Formula & Space group & Case & Functional & Remark & Result \\
\hline
NiSi$_{2}$ & Fm$\bar{3}$m & - & RPBE on rescaled r2SCAN geometries & not checked against measurements & area-normalised bulk conductance in the ballistic limit ([1$\bar{2}$1] direction, 300 K) 0.620 ×10¹⁵ S/m² \\
amorphous SiO$_{2}$ film surface with an areal OH density of 4.1/nm² & - & reaction [C5H9O2]* + HfCp(NMe2)3 → NMe2* + [C5H9O2]Hf(C5H5)(NMe2)2 (HfCp(NMe2)3 = (cyclopentadienyl)tris(dimethylamido)hafnium) at a full inhibitor layer of pivalic acid (bound by tBuCOOH + OH* → C5H9O2* + H2O; 2.8 per nm²), 1.45 nm² surface unit cell & r2SCAN+rVV10 & not checked against measurements; a spectator ligand has slipped on or left its metal; one patch of a glass that a learned potential made; the slab has a lower form & E$_{TS}$ − E(separated reactants) 1.46 eV; activation energy from the adsorbed state 2.35 eV \\
RP-type layered perovskite Ca$_{3}$Zr$_{2}$O$_{7}$ & - & (001) film at +2% biaxial strain, space group Cmc21, the ideal Ruddlesden-Popper cell's axes a ≤ b & PBEsol & not checked against measurements & average polar shift of Zr in the a direction 0.054 angstrom; site-averaged Zr polar displacement δ$_{b}$ 0.054 angstrom; mean polar off-centring of zirconium along the c axis 0.000 angstrom \\
gas-phase dissociative ionization e⁻ + dmamp → CH2NMe2⁺ + Me2CO + 2 e⁻ & - & parent molecule: 1-dimethylamino-2-methyl-2-propoxyl radical & r2SCAN-D4//ωB97X-D3(BJ) & not checked against measurements & reaction threshold energy from thermochemistry at 0 K 5.56 eV \\
the gas-phase reaction WOCl4 + H2O → WOCl3(OH) + HCl & - & - & transition-state theory on ωB97M(2)//PBE0-D3(BJ) & not checked against measurements; the barrier from the reactants' complex may be much higher & base-10 logarithm of the per-molecule reaction rate in s⁻¹ at 200 °C and p(co-reactant) = 100 Pa 0.7; base-10 logarithm of the per-molecule reaction rate in s⁻¹ at 300 °C and p(co-reactant) = 100 Pa 1.0; base-10 logarithm of the per-molecule reaction rate in s⁻¹ at 400 °C and p(co-reactant) = 100 Pa 1.3 \\
amorphous indium-gallium oxide (1:1 In:Ga) & - & O atom (neighbours Ga at 1.81 Å (which has 4 O), Ga at 1.86 Å (4 O), In at 2.15 Å (6 O); 3.2 Å from the defect) at an O vacancy holding one H (charge +1; as H on metal; the missing O was bonded to 1 In and 2 Ga; nearest metals Ga at 1.7 Å, In at 2.2 Å, Ga at 2.8 Å, In at 3.4 Å and Ga at 3.6 Å) & r2SCAN & such values missed their lab check; a learned potential made the glass; includes a lasting rearrangement of the glass & ¹⁷O C_Q 4.40 MHz; asymmetry parameter of the nuclear quadrupole interaction 0.42 \\
reaction Co(acac)3(g) + 2/3 Si3H8(g) → CoSi2(s) + 2 CH3CCH(g) + 3 CH2CO(g) + 3 CO(g) + 37/6 H2(g) & - & acac: acetylacetonate & RPBE//rev-vdW-DF2 & this method missed its lab check, putting depositions too far uphill & electronic energy change of the reaction, ΔE 9.41 eV; Gibbs reaction energy at 200 °C, all gases at 1 bar each -0.95 eV; Gibbs reaction energy at 300 °C, all gases at 1 bar each -2.78 eV; Gibbs reaction energy at 400 °C, all gases at 1 bar each -4.61 eV \\
the aqueous conversion of [Ti(C6H5O7)(OH)(H2O)2] (distorted octahedral, singlet, ligand bound by 1 alcohol O and 2 carboxyl O, protonated at carboxyl O) to [Ti(C6H6O7)(OH)2(H2O)] (octahedral, singlet, ligand bound by 1 alcohol O and 2 carboxyl O, protonated at carboxyl O ×2) & - & balanced by liquid water; ligand, in any protonation state: citrate & r2SCAN-D4/SMD//B3LYP-D4 with no outer waters & not checked against measurements & standard free energy change ΔG° at 25 °C 8.0 kJ mol⁻¹ \\
low-density amorphous structure of InGaZnO$_{4}$ at 4.75 grams per cubic centimetre & - & Zn atom (bonded to 4 O; 3.69 Å from the defect) at an O vacancy holding two H (charge +2; as one H on metal and a hydroxyl; the missing O was bonded to 1 In and 3 Zn; nearest metals Zn at 1.9 Å, In at 1.9 Å, Zn at 2.0 Å, Zn at 3.1 Å and Zn at 3.2 Å) & HSE06 on r2SCAN geometries & such values missed their lab check; a learned potential made the glass & ⁶⁷Zn quadrupole coupling C_Q (eQV_zz/h) 38.9 MHz \\
the reaction CHNH* → CH* + NH* on Mo(110) & - & - & harmonic transition-state theory on optB88-vdW//rev-vdW-DF2 & the same calculation in rev-vdW-DF2 missed its lab check on barriers & 200 °C forward rate constant, log10(k/s⁻¹) 6.8; 300 °C forward rate constant, log10(k/s⁻¹) 7.9; 400 °C forward rate constant, log10(k/s⁻¹) 8.7; log₁₀(k_−1/s⁻¹), reverse step, per site with θ = 1 for each reacting adsorbate, T = 300 °C -3.0 \\
Fe on Hf's site in free-standing monolayer 1T-HfS2 & - & - & r2SCAN+rVV10 & such values missed their lab check & (+1/0) CTL above the VBM 0.00 eV; (+1/0) CTL below the CBM 1.62 eV; ε(+1/0) − E$_{vac}$ -6.70 eV; (0/-1) CTL above the VBM 0.53 eV; (0/-1) CTL below the CBM 1.10 eV; ε(0/-1) − E$_{vac}$ -6.18 eV \\
porous organosilicate glass (SiCOH) with two methyl groups to three Si (modelled as Si27C18O45H54) & - & one CO2 molecule, at one cell's bottleneck, centred 2.25 Å from the nearest atom of the undisturbed glass, closest contact O to H 2.63 Å, at the transition state & r2SCAN+rVV10 & the glass is a bond-switching model; the gas only turns or shifts at the saddle; the top is approximate, as no saddle converged & maximum guest harmonic frequency in the frozen-host approximation 2410 1/cm; 2nd highest harmonic frequency from the guest-only partial Hessian 1360 1/cm; 3rd largest harmonic wavenumber of the guest species with the host immobilized 650 1/cm; 4th highest harmonic frequency of the guest (host atoms fixed) 640 1/cm; 5th highest harmonic frequency of the guest (host atoms fixed) 110 1/cm; 6th highest harmonic frequency of the guest (host atoms fixed) 60 1/cm \\
the reaction C2H4* + O* → CH2CH* + OH* on Ir(111) & - & - & rev-vdW-DF2 & not checked against measurements & reaction energy at infinite separation of the adsorbed species 0.09 eV \\
gaseous Ni(CO)2(NMe3) & - & name: dicarbonyl(trimethylamine)nickel & ωB97M-V//ωB97X-D3(BJ) & not checked against measurements; the double hybrid and the other functionals disagree; more diffuse functions might bind the anion more; the ion is at best metastable; a dipole-bound anion wouldn't show in this basis & adiabatic electron affinity -0.17 eV \\
Ru & P6$_{3}$/mmc & freestanding (11$\bar{2}$0) thin film (t = 0.41 nm), thickness of 3 atomic planes & PBEsol on rescaled r2SCAN geometries & this method missed its lab check on elements' work functions & work function Φ 4.55 eV \\
polar orthorhombic (Pca21) HfO2 with Sr on 3.12% of the cation sites and compensating vacancies on 1.56% of the O sites & - & (111) film at -2% biaxial strain, one quasi-random Hf31SrO63 cell & LDA & not checked against measurements & average low-frequency dielectric constant at constant strain 20.4; static dielectric constant perpendicular to the film plane at constant strain 21.9; mean high-frequency relative permittivity 5.12; clamped static relative permittivity along a (long axis) 18.2; b-axis static k value at fixed strain 21.5; κ along the polar axis c (static, fixed strain) 21.4 \\
HfBe$_{2}$ & P6/mmm & r2SCAN lattice parameters and atomic positions & HSE06 + Boltzmann transport with a constant relaxation time & the same calculation in r2SCAN missed its lab check on Hall coefficients for a constant mean free path; the lattice has imaginary phonons at 295 K in one or more functionals & weak-field ordinary Hall coefficient at 295 K with the magnetic field along the a axis 0.876 ×10⁻¹⁰ m³/C; low-field ordinary R$_{H}$ (295 K, H ∥ c) 3.43 ×10⁻¹⁰ m³/C; direction-averaged ordinary low-field Hall coefficient R$_{H}$ at 295 K (negative for electrons) 1.73 ×10⁻¹⁰ m³/C \\
the reaction 2 Ru(s) + B2H6(g) → 2 RuB(s) + 3 H2(g) & - & - & RPBE//rev-vdW-DF2 & not checked against measurements & electronic energy change of the reaction, ΔE -1.03 eV; Gibbs reaction energy at 200 °C, all gases at 1 bar each -2.35 eV; Gibbs reaction energy at 300 °C, all gases at 1 bar each -2.55 eV; Gibbs reaction energy at 400 °C, all gases at 1 bar each -2.76 eV \\
bcc Mo(110)/TiN(111)/bcc Mo(110) junction with 3 atomic layers of N-terminated rock-salt TiN & - & stack given from the bottom up, 10/9/10 in-plane cell matching, maximum strain 0.9%, parallel close-packed rows & RPBE & the same calculation in r2SCAN missed its lab check; an idealized interface & thermodynamic work of adhesion, upper molybdenum on TiN 3.78 J/m^2 \\
SiF$_{3}$ adsorbed on the Si-terminated (112) surface of tetragonal MoSi$_{2}$ & - & - & RPBE//rev-vdW-DF2 & the same calculation in rev-vdW-DF2 missed its lab check & ΔE$_{form}$ with HF, SiH$_{4}$ and H$_{2}$ gases as the energy reference -3.95 eV \\
hydroxylated monoclinic HfO$_{2}$($\bar{1}$11) with 2.3×10¹⁴ cm⁻² terminal and 2.3×10¹⁴ cm⁻² bridging OH groups & - & reaction O-H* + Hf(MeCp)2Me(OMe) → O-Hf(MeCp)2Me* + MeOH (first ligand exchange), surface cell area 1.31 nm² & r2SCAN+rVV10 & not checked against measurements & pre-reaction adsorption energy, negative when bound -1.59 eV; ΔE$_{rxn}$ from the separated reactants to the separated products -1.01 eV; reaction energy ΔE, separated reactants → adsorbed products (before desorption) -1.31 eV; product desorption energy 0.29 eV \\
gaseous SnF3(OH2) & - & name: aquatrifluorotin & ωB97M-V//ωB97X-D3(BJ) & not checked against measurements & adiabatic EA with the anion optimized to a complex of weakly interacting fragments 4.17 eV \\
a shorted capacitor of polar (Pca21) Hf0.5Zr0.5O2 (111) between Ru(0001) electrodes & - & 6 cation planes thick, ordered alloy, hcp Ru strained to fit the film, abrupt single-domain model, polarization counted from cubic fluorite, with Ta in place of all the outermost cations and 1/2 O added for each outermost cation at its top interface, polarized toward the top interface & r2SCAN+rVV10 & not checked against measurements; the film became distorted at an interface & change in the top electron barrier on going from the stoichiometric to the off-stoichiometric interface -0.76 eV \\
MgAuGa & P$\bar{6}$2m & r2SCAN lattice parameters and atomic positions & LAK & - & v$_{F}$ (Fermi-surface average) 10.2 ×10⁵ m/s \\